Calculated properties

We ran r2SCAN on F on O's site next to Y on Zr's site in monoclinic ZrO2 [P21/c] (charge 0, on the O site with 3 Zr at 2.05 to 2.16 Å) and found that its Q_O (Bader, single atom at r = 3.1 Å from the defect centre) is -1.31 e, its Q_O (Bader, single atom at r = 3.3 Å from the defect centre) is -1.36 e, its q_Bader(O) averaged over 2 atoms 3.4 Å from the defect center is -1.36 e, its mean Bader charge on the 2 O atoms in the lower-valued of 2 groups at 3.6 Å from the defect centre is -1.33 e, its q_Bader(O) for one atom 3.6 Å from the defect center (higher of 2 distinct values at this distance) is -1.30 e and its Q_O (Bader, single atom at r = 4.8 Å from the defect centre) is -1.35 e.

When a surface O atom (bonded to Si, and to Mg of the adsorbate; 0.3 Å below the adsorbate-free surface's top heavy atom) beside the adsorbed product of the step O-Mg(EtCp)* + O3 → O-Mg(EtCpO3)* (earlier: Mg(EtCp)2 binds at O-H and loses EtCp as EtCpH) on α-cristobalite SiO2 (101) with silanol number αOH = 4.9 nm⁻² (single silanols) (adsorbed at an areal density of 0.61/nm²) is calculated with r²SCAN on r²SCAN+rVV10 geometries (remark: the product may have lower forms), the Bader effective charge of oxygen in the ground state is -1.59 e and the QTAIM charge of O in the presence of the core hole, including the hole's charge is -0.87 e.

We ran r2SCAN on an additional O atom in a-Ti47N33O20 (one simulation box, energy maximum along the lowest-barrier percolating route, surrounded by Ti at 2.02, 2.02 and 2.28 Å) (remark: a learned potential made the glass) and found that its O Bader charge is -1.21 e, its approximate partial atomic volume of oxygen is -2.4 Å³, its change in supercell magnetic moment upon O insertion is 1.10 Bohr magnetons and its largest displacement of any host atom (here N) is 1.19 angstrom.

We ran r²SCAN on r²SCAN+rVV10 geometries on an O atom (in C5H7O2; bonded to C, and to 2 La of the surface) of reacted acetylacetone (enol) (split into C5H7O2 (on La) and H (on O)) on unfunctionalized (0001) face of hexagonal La2O3 (adsorbed at an areal density of 0.83/nm²) (remark: other products may be lower) and found that its Bader effective charge of oxygen in the ground state is -1.26 e.

When a surface O atom (bonded to Ga, and to Ti of the adsorbate; 0.8 Å above the adsorbate-free surface's top heavy atom) beside the adsorbed product of the step TiCl4 → TiCl3* + Cl* on clean β-Ga2O3(010) surface (adsorbed at an areal density of 0.73/nm²) is calculated with r²SCAN on r²SCAN+rVV10 geometries (remark: the surface is metastable, as it has a lower form; the product may have lower forms), the Bader effective charge of oxygen in the ground state is -1.09 e and the QTAIM charge of O in the presence of the core hole, including the hole's charge is -0.69 e.

We ran r²SCAN on r²SCAN+rVV10 geometries on a surface O atom (bonded to Ga and In, and to Sn of the adsorbate; 0.3 Å below the adsorbate-free surface's top heavy atom) beside the adsorbed product of the step O-SnBr3* + H2O → O-SnBr2(OH)* + HBr (earlier: SnBr4 binds at O-H and loses Br as HBr) on amorphous InGaZnO4 surface with OH at an areal density of 6.9 nm⁻² (adsorbed at an areal density of 0.86/nm²) (remark: one small patch, and a learned potential made the glass; the surface is metastable, as it has a lower form; the product may have lower forms) and found that its Bader effective charge of oxygen in the ground state is -1.25 e and its QTAIM charge of O in the presence of the core hole, including the hole's charge is -0.78 e.

When an O atom (bonded to C and Hf; O-C 1.41 Å, O-Hf 1.99 Å; one of 2 alike) of intact adsorbed Hf(OiPr)4 on amorphous Al2O3 with 7.2 OH per nm² (coverage 0.45 per nm²) is calculated with r²SCAN on r²SCAN+rVV10 geometries (remark: one small patch, and a learned potential made the glass; the surface is metastable, as it has a lower form), the Bader effective charge of oxygen in the ground state is -1.21 e, the QTAIM charge of O in the presence of the core hole, including the hole's charge is -0.71 e, the increase in the adsorbate's Bader electron population with the core hole (an overestimate of the charge transfer) is 0.11 and the range of initial-state O 1s core-level shifts among like atoms (max − min) is 0.19 eV.

When an O atom (in C10H14InO4; bonded to C and In; one of 4 alike) of the adsorbed product of the step O-H* + In(acac)3 → O-In(acac)2* + Hacac on hydroxylated wurtzite ZnO(0001), with 5.6 bridging OH per nm² (coverage 0.92 per nm²) is calculated with r²SCAN on r²SCAN+rVV10 geometries (remark: the slab has an unscreened polarization field; the product may have lower forms), the Bader effective charge of oxygen in the ground state is -1.22 e, the QTAIM charge of O in the presence of the core hole, including the hole's charge is -0.73 e, the increase in the adsorbate's Bader electron population with the core hole (an overestimate of the charge transfer) is 0.16 and the range of initial-state O 1s core-level shifts among like atoms (max − min) is 0.27 eV.

When the Lu–Li complex (Lu_{Hf}–Li_{i}) in monoclinic HfO2 (charge 0, atom: O with 1 Li at 1.81 Å, 2 Hf at 2.05 to 2.12 Å and 1 Lu at 2.21 Å, 1.8 Å from the defect) is calculated with r2SCAN, the ground-state partial charge on oxygen from Bader analysis is -1.36 e and the shift in the QTAIM atomic charge of O from its value in the defect-free crystal is -0.06 e.

We ran r2SCAN on the F–vacancy complex (F_{O}–V_{Ge}) in α-quartz GeO2 [P3_121] (q = -3) and found that its Q_O (Bader, single atom at r = 6.1 Å from the defect centre) is -1.26 e.

When an O atom (in C12H10Co2O6; bonded to C, and to Al of the surface; O-C 1.19 Å, O-surface Al 2.02 Å) of reacted dicobalt hexacarbonyl tert-butylacetylene (rearranged) on clean AlN(10-10) (adsorbed at an areal density of 0.59/nm²) is calculated with r²SCAN on r²SCAN+rVV10 geometries (remark: other products may be lower; less sure, as electrons probably drifted into a level that the hole pulls down), the QTAIM charge of O in the presence of the core hole, including the hole's charge is -0.80 e and the increase in the adsorbate's Bader electron population with the core hole (an overestimate of the charge transfer) is 0.23.

We ran r²SCAN on r²SCAN+rVV10 geometries on a surface O atom (bonded to In, and to C of the adsorbate; 1.0 Å above the adsorbate-free surface's top heavy atom) beside intact adsorbed HCOOH on uncovered (111) face of In2O3 in its bixbyite form (adsorbed at an areal density of 0.56/nm²) (remark: at best metastable, as a reacted form is lower; a bond of the surface opens) and found that its Bader effective charge of oxygen in the ground state is -1.24 e and its QTAIM charge of O in the presence of the core hole, including the hole's charge is -0.72 e.

When the Ge–vacancy complex (Ge_{Y}–V_{O}) in bixbyite Y2O3 (charge state +1, at the Y site coordinated by 6 O at 2.25–2.33 Å) is calculated with r2SCAN, the q_Bader(O) averaged over 2 atoms 3.4 Å from the defect center is -1.48 e, the Q_O (Bader, single atom at r = 3.8 Å from the defect centre) is -1.47 e, the Q_Y (Bader, single atom at r = 3.9 Å from the defect centre) is 2.20 e, the Q_O (Bader, single atom at r = 4.5 Å from the defect centre) is -1.48 e, the Q_O (Bader, single atom at r = 4.6 Å from the defect centre) is -1.47 e and the Q_O (Bader, single atom at r = 5.2 Å from the defect centre) is -1.45 e.

When an additional O atom in a-Pd80Si20 (in one cell, at the most stable site, with nearby atoms Si 1.66, Pd 2.29, Pd 2.38, Pd 2.39 Å away) is calculated with r2SCAN (remark: a learned potential made the glass), the O Bader charge is -1.30 e, the approximate partial atomic volume of oxygen is 6.4 Å³ and the largest displacement of any host atom (here Pd) is 0.72 angstrom.

We ran r²SCAN on r²SCAN+rVV10 geometries on an O atom (bonded to C and Si, and to Ti of the surface; O-C 1.41 Å, O-Si 1.83 Å, O-surface Ti 2.07 Å; one of 2 alike) of intact adsorbed Si(nPr)(OMe)3 on clean TiN(100) (adsorbed at an areal density of 0.56/nm²) (remark: the hole is probably overscreened in this small cell) and found that its QTAIM charge of O in the presence of the core hole, including the hole's charge is -0.80 e and its increase in the adsorbate's Bader electron population with the core hole (an overestimate of the charge transfer) is 0.35.

We ran r2SCAN on the Na–Y complex (Na_{Sn}–Y_{Sn}) in α-SnO [P4/nmm] (charge 0, atom: O with 2 Sn at 2.15 to 2.16 Å, 1 Y at 2.16 Å and 1 Na at 2.34 Å, 2.2 Å from the defect) and found that its ground-state partial charge on oxygen from Bader analysis is -1.36 e and its shift in the QTAIM atomic charge of O from its value in the defect-free crystal is -0.04 e.

We ran r²SCAN on r²SCAN+rVV10 geometries on a surface O atom (bonded to 4 Mg, and to Al of the adsorbate; 0.3 Å above the adsorbate-free surface's top heavy atom) beside the adsorbed product of the step AlMe3 → AlMe2* + Me* on clean MgO(100) (adsorbed at an areal density of 0.71/nm²) (remark: the product may have lower forms) and found that its Bader effective charge of oxygen in the ground state is -1.70 e and its QTAIM charge of O in the presence of the core hole, including the hole's charge is -0.98 e.

We ran r²SCAN on r²SCAN+rVV10 geometries on an O atom (bonded to C and Ge, and to Cu of the surface; O-C 1.43 Å, O-Ge 1.87 Å, O-surface Cu 2.04 Å) of intact adsorbed Ge(OMe)4 on clean (111) surface of copper (adsorbed at an areal density of 1.14/nm²) (remark: at best metastable, as a reacted form is lower) and found that its Bader effective charge of oxygen in the ground state is -1.18 e, its QTAIM charge of O in the presence of the core hole, including the hole's charge is -0.73 e and its increase in the adsorbate's Bader electron population with the core hole (an overestimate of the charge transfer) is 0.57.

We ran r²SCAN on r²SCAN+rVV10 geometries on an O atom (in O3Ru; bonded to Ru, and to Si of the surface) of reacted RuO4 (split into O2Ru (on Ge and Si), O (on Si) and O (on Ge and Si)) on OH/H-terminated Si0.5Ge0.5(100) (OH on Si and H on Ge of each dimer, alternating sides along the row) (adsorbed at an areal density of 0.82/nm²) (remark: one random arrangement of the alloy; other products may be lower; less sure, as electrons probably drifted into a level that the hole pulls down) and found that its QTAIM charge of O in the presence of the core hole, including the hole's charge is -0.81 e and its increase in the adsorbate's Bader electron population with the core hole (an overestimate of the charge transfer) is 0.44.

When the vacancy–H complex (V_{Hf}–H_{i}) in hafnon (HfSiO4) (charge -1, atom: O with 1 H at 0.98 Å, 1 Si at 1.64 Å and 1 Hf at 2.28 Å, 1.0 Å from the defect) is calculated with r2SCAN, the ground-state partial charge on oxygen from Bader analysis is -1.49 e and the shift in the QTAIM atomic charge of O from its value in the defect-free crystal is -0.01 e.

We ran r2SCAN on an added O atom (bonded to 1 Hf at 1.97 Å and 3 Ti at 2.01 to 2.09 Å; 0.9 Å outside the electrode's outer plane) at interstitial O (0.9 Å outside the electrode's outer plane) in a stack of m-HfO2(001) with TiN(111) top and bottom electrodes (remark: one small model of the interface) and found that its Bader atomic charge QB(O) in the electronic ground state is -1.35 e.

We ran r²SCAN on r²SCAN+rVV10 geometries on an O atom (bonded to H and Si, and to Ir of the surface; donating an H bond to O) of intact adsorbed SiMe3(OH) on O-covered Ir(111) (0.25 ML, fcc sites, 2×2) (adsorbed at an areal density of 0.98/nm²) and found that its Bader effective charge of oxygen in the ground state is -1.39 e, its QTAIM charge of O in the presence of the core hole, including the hole's charge is -0.91 e and its increase in the adsorbate's Bader electron population with the core hole (an overestimate of the charge transfer) is 0.30.

When the Y–Y complex (Y_{Zr}–Y_{Zr}) in ordered Hf0.5Zr0.5O2 [Pc] (0 charge state, polar o-phase, Hf and Zr ordered on alternate (001) planes) is calculated with r2SCAN, the Q_O (Bader, single atom at r = 1.1 Å from the defect centre) is -1.35 e, the Q_O (Bader, single atom at r = 1.9 Å from the defect centre) is -1.34 e, the Q_O (Bader, single atom at r = 2.4 Å from the defect centre) is -1.33 e, the q_Bader(O) averaged over 2 atoms 2.8 Å from the defect center is -1.35 e, the Q_O (Bader, single atom at r = 3.0 Å from the defect centre) is -0.75 e and the Q_Hf (Bader, single atom at r = 3.1 Å from the defect centre) is 2.65 e.

We ran r²SCAN on r²SCAN+rVV10 geometries on a surface O atom (bonded to Si, and to Zr of the adsorbate; accepting an H bond from N; 0.1 Å above the adsorbate-free surface's top heavy atom) beside reacted Zr(NEtMe)4 (turned into C12H33N4Zr (with H from the slab, on O)) on β-Si3N4(0001) with 6.0 OH and 6.0 NH per nm² (coverage 0.67 per nm²) (remark: the surface is metastable, as it has a lower form; other products may be lower) and found that its Bader effective charge of oxygen in the ground state is -1.55 e and its QTAIM charge of O in the presence of the core hole, including the hole's charge is -0.90 e.

When a surface O atom (bonded to 2 Ti, and to Zr of the adsorbate; level with the adsorbate-free surface's top heavy atom; one of 2 alike) beside intact adsorbed ZrCl4 on clean anatase TiO2(101) surface (adsorbed at an areal density of 0.86/nm²) is calculated with r²SCAN on r²SCAN+rVV10 geometries, the Bader effective charge of oxygen in the ground state is -1.20 e and the QTAIM charge of O in the presence of the core hole, including the hole's charge is -0.77 e.

We ran r²SCAN on r²SCAN+rVV10 geometries on an O atom (bonded to S, and to Ru of the surface) of intact adsorbed SO2 on (0001) surface of ruthenium with every fcc hollow occupied by one hydrogen atom (adsorbed at an areal density of 0.99/nm²) (remark: a bond of the surface opens) and found that its Bader effective charge of oxygen in the ground state is -1.19 e, its QTAIM charge of O in the presence of the core hole, including the hole's charge is -0.77 e and its increase in the adsorbate's Bader electron population with the core hole (an overestimate of the charge transfer) is 0.76.

When a surface O atom (bonded to Ge, and to Al of the adsorbate; level with the adsorbate-free surface's top heavy atom) beside the adsorbed product of the step O-H* + AlMe3 → O-AlMe2* + CH4 on Ge(100)-(2×1), with one OH and one H on each dimer, and every OH on the same side of the row (coverage 0.78 per nm²) is calculated with r²SCAN on r²SCAN+rVV10 geometries (remark: the product may have lower forms), the Bader effective charge of oxygen in the ground state is -1.41 e and the QTAIM charge of O in the presence of the core hole, including the hole's charge is -0.83 e.